Compound	Space group	Case	Functional	Remark	Surface energy σ [J m-2]	expt.
Ga4AlAs3Sb2	R3m	(11-20) surface, 8.3 Å film	r²SCAN	-	0.58	-
face-centered cubic zirconium	-	(110)-oriented surface, 11.0 Å film	LDA	doubtful: it includes the strain energy of another functional's geometry	1.88	Zr (α (hcp), P63/mmc): mean surface energy 1.9 J/m²
CsHg2GaTe4	#23	(001)-oriented surface, 18.9 Å film	PBEsol+D3(BJ)	doubtful: it includes the strain energy of another functional's geometry	0.26	-
Pt2CuIn4	#166	(11-20)-oriented surface, 10.7 Å film	LDA	doubtful: it includes the strain energy of another functional's geometry	1.18	-
Fe4Rh5Zn	#123	(110)-oriented surface, 8.4 Å film	GGA-PBEsol	-	2.23	-
SnGe2SeTe2	#8	(010)-oriented surface, 8.3 Å film	PET-OMat-S (machine-learned potential)	-	0.20	-
Ag2CuInSe4	I-42m	(100) surface, 14.2 Å film	rMS-RPBEl	doubtful: it includes the strain energy of another functional's geometry	0.11	-
lithium ozonide (LiO3)	#44	(010)-oriented surface, 7.5 Å film	PET-OMat-S (machine-learned potential)	-	0.35	-
Sc2MnRh3	#65	(100)-oriented surface, 8.7 Å film	GGA-PBEsol	-	2.00	-
Ba3Sr	#12	(100)-oriented surface, 12.2 Å film	HSE	doubtful: it includes the strain energy of another functional's geometry	0.29	-
Au4Al	P213	(001) surface, 13.8 Å film	r2SCAN+SOC	doubtful: it includes the strain energy of another functional's geometry	1.13	-
LiAg3Ru2O6	#12	(010)-oriented surface, 4.4 Å film	GGA-PBEsol	-	1.39	-